Calculated properties

a single BN sheet on a polar monolayer Ga₂Se₃ substrate of the α-In₂Se₃ structure type (√7×√7 on √3×√3 cells, rotated by 11°, the polar layer strained to fit, the polar layer's dipole away from BN, which lies on its sixfold side) was studied in optB86b-vdW (remark: not checked against measurements), where its E_VBM − E_vac (top side) equals -5.966 eV and its conduction band edge with respect to the vacuum level above the slab equals -5.082 eV.
N on O's site in amorphous In-Zn oxide (In:Zn = 1:3) (at an O site originally bonded to In at 2.08 Å, In at 2.11 Å, Zn at 2.15 Å, In at 2.35 Å) was studied in r²SCAN (remark: a learned potential made the glass; not checked against measurements, and a related check on crystals missed; one site in one model), where its reaction energy for filling the oxygen vacancy with ½N₂ (charge state 0 → -1, Fermi level at the CBM, negative if favorable) equals 1.60 eV and its reaction energy for filling the oxygen vacancy with ½N₂ (charge state +2 → -1, Fermi level at the CBM, negative if favorable) equals 2.56 eV.
Within r2SCAN+rVV10, AlEt3 adsorbed on 4H-SiC(0001), with one OH on each top Si atom (coverage 1.02 per nm², intact) (remark: not checked against measurements; an idealized termination; counts from the monomer, though the vapour can be largely dimers) is found to have an Ead (negative values indicate attraction to the surface) of -0.95 eV.
Within HSE06, an oxygen vacancy in a stack of (010)-oriented monoclinic ZrO₂ between two TiN(001) electrodes (2.0 Å from the electrode's outer plane at interface 2, at a site bonded to 1 Ti + 2 Zr, 9.2×10¹³ per cm²) (remark: one site in one model; includes a wider rearrangement of the stack; not checked against measurements) is found to have a defect formation energy for electrons exchanged with the electrode Fermi level, with respect to O₂ molecules of 5.55 eV, a scavenging energy to move this site's O into the electrode (negative if favourable) (on an inner site of the electrode's N in its middle plane, which is pushed towards the interface or into it) of 7.15 eV, an energy change on transferring O from this site to a pre-existing N vacancy in the gate metal (negative if favorable) of 1.57 eV and an E(O moved to nearer interface) − E(O at this site) of 0.23 eV.